Simulation summary

Cd2Zn4S3Te2Se in Cm by r2SCAN -> conduction-band effective mass 0.14 m_e
magnesium zinc oxide (Mg4Zn3O7) in C2/m by r2SCAN+rVV10 -> conduction-band effective mass 0.31 m_e
BaSrZrTiO6 in I-4 by PBEsol -> conduction-band effective mass 0.66 m_e
Ag2SbPS6 in Cm by PBE+D3(BJ) -> conduction-band effective mass 1.04 m_e
O1-nickel(IV) oxide, 2D sheet, 4 layers by PBE+D3(BJ) -> conduction-band effective mass 0.83 m_e
SiGeS2Se2 in P1 by PBEsol -> conduction-band effective mass 0.51 m_e
germanium(IV) selenide (GeSe2) in Fdd2 by LDA -> conduction-band effective mass 1.03 m_e
Al2Ga4Se3S3 in Cm by PBEsol+D3(BJ) (remark: doubtful) -> conduction-band effective mass 0.42 m_e
SrPbZrTiO6 in I-4 by PBEsol -> conduction-band effective mass 0.79 m_e
lead cadmium iodide (PbCdI4) in P2/m by LDA -> conduction-band effective mass 0.56 m_e
In2GaAl2As5 in Cm by PBE -> conduction-band effective mass 0.03 m_e
NaLi5CdBr8 in Immm by PBEsol -> conduction-band effective mass 0.36 m_e